Simulation summary

## 4H-silicon carbide (No. 186), input structure: variant 1 in space group P63mc
PET-OMAD-S (machine-learned potential) results
ΔE relative to R3m: 0.44 meV per atom